First-principles data

formula & space group & system & method & remark & result & measured \\
\hline
Tl3BS3 & P2_1/m & As dopant on a S site (As_S) (site 2 of 2), 1-in-12 replacement & PET-OMat-S (machine-learned potential) & doubtful: it includes the strain energy of another functional's geometry & substitution energy 1.96 eV & - \\
Bi6MoO12 & R-3 & - & DFT-HSE06 & - & a 10.47 Å; unit-cell edge length c 9.342 Å & - \\
Se & P3_121 & substitutional Be atom (Be_Se), doped with 3.7% beryllium & HSE06+D3(BJ) & doubtful & calculated largest gap near E_F 1.273 eV; calculated highest occupied to lowest unoccupied eigenvalue gap 1.273 eV & undoped Se (hexagonal, P3121): band gap 1.74 eV (300 K, direct) \\
CsLiTlBi & R3m & neutral vacant Tl site (Va_Tl), 32-atom cell, chemical potentials of the pure elements & DFT-r2SCAN & - & E_form 0.82 eV & - \\
SrPdAuAs2 & - & (100) film, about 9 Å thick (on the ordered crystal's own axes) & DFT-r2SCAN & - & electronic DOS in a window of about ±0.2 eV centered on the Fermi energy 0.374 states/eV per atom & - \\
GaAl7P8 & P3m1 & - & DD-PBE0 & - & calculated largest gap near E_F 2.470 eV; calculated highest occupied to lowest unoccupied eigenvalue gap 2.470 eV & - \\
Y4SnN2S & P-6m2 & neutral vacant Y site (Va_Y) (site 1 of 2), 32-atom simulation cell & DFT-r2SCAN & - & average outward displacement of the defect's nearest neighbors 0.213 Å; largest displacement of a host atom 0.214 Å & - \\
L12 Ni3Fe & Pm-3m & (311) surface, 5.3 Å film & DFT (LDA) & - & magnetic moment 1.23 μ_B/atom & - \\
ScInS3 & - & two-dimensional structure & HSE12 & - & calculated largest gap near E_F 3.382 eV; calculated highest occupied to lowest unoccupied eigenvalue gap 3.382 eV & - \\
SrAg6F8 & R-3 & O dopant on a F site (O_F) (7-fold site), 1-in-24 replacement & SevenNet-l3i5 (machine-learned potential) & - & substitution energy 2.16 eV & - \\
MgWPt2 & P4/mmm & Ag dopant on a Mg site (Ag_Mg), 1-in-8 replacement & SevenNet-l3i5 (machine-learned potential) & - & substitution energy 0.91 eV & - \\
TaPt & P4/mmm & - & DFT (LDA) & - & electronic DOS in a window of about ±0.2 eV centered on the Fermi energy 0.563 states/eV per atom; ⟨v_F⟩ 6.426 10⁵ m/s & - \\